Calculated properties

compound, symmetry, system, measured, method, remark, result
orthorhombic Mg₂AlSbN₄, #31, -0.75% [001] uniaxial strain, -, hybrid DFT (HSE06), -, computed band gap 3.16 eV
trigonal Ti₂VS₂Se₄, #156, -, -, rev-vdW-DF2, -, net moment 0.07 μB per atom
MgIrSn2, Cmcm, -, -, DFT (PBEsol), -, density of states within about 0.2 eV of the Fermi level 0.286 states/eV per atom
rhombohedral NaCl₃, #166, +1% [1-100] uniaxial strain, -, hybrid DFT (HSE06), -, computed smallest direct gap 3.956 eV
trigonal HfPtS₃Te, #156, fixed TiPtS₃Te cell, -, rev-vdW-DF2, -, density of states within about 0.2 eV of the Fermi level 0.231 states/eV per atom
beta-tridymite SiO₂, #194, -, "SiO2 (amorphous): electron mass 0.5 m_e (film, tunnelling effective mass, thermally grown thin oxide, Fowler-Nordheim tunnelling)", hybrid DFT (HSE06), -, mean electron mass 0.60 electron masses
monoclinic WCr₁₀, #12, -, -, PET-OMat-S (machine-learned potential), -, shear modulus (Hill average) 115.2 GPa; Young's modulus (Hill average) 292.4 GPa; Poisson's ratio (Hill average) 0.269; longitudinal speed of sound in a polycrystal 6.430 km/s; transverse speed of sound in a polycrystal 3.615 km/s; elastic Debye temperature 522.3 K
Na2LiCoH6, Fm-3m, -, -, PET-OMat-S (machine-learned potential), -, energy of formation -0.28 eV per atom
orthorhombic Au₂CdSiS₂Se₂, #42, -, -, MACE-MPA-0 (machine-learned potential), without LO-TO splitting, top optical phonon 415 cm⁻¹
monoclinic C₃H₆N₈O, #14, under an applied pressure of 2 GPa, -, HSE06+D3(BJ), -, computed band gap 4.22 eV
Sr2Cr3O3S2, Pbam, -, -, DFT (PBEsol), -, density of states within about 0.4 eV of the Fermi level 0.348 states/eV per atom; spin polarisation near the Fermi level 19.02 %; largest spin moment on one atom 3.481 μB
Ba2ZnO3, Immm, -1% uniaxial strain along [100], -, hybrid DFT (HSE06), -, "computed smallest direct gap 2.213 eV; energy relative to the unstrained cell 0.663 meV/atom; uniaxial stress, positive in tension -1.005 GPa"
NbVIr10, C2/m, -, -, DFT (PBEsol), -, lowest optical phonon at the zone centre (negative if imaginary) 94.53 cm⁻¹
monoclinic Zr₂Hf₂S₇Se, #8, -, -, LC-ωPBE, -, computed smallest direct gap 5.631 eV
tetragonal Ag₂MgSiO₄, #82, under an applied pressure of 4 GPa, -, PET-MAD-S 1.6 (machine-learned potential), -, volume 12.6 Å³ per atom
tetragonal ZrCdAl₂, #123, -, -, DFT (PBEsol), without LO-TO splitting, top optical phonon 298 cm⁻¹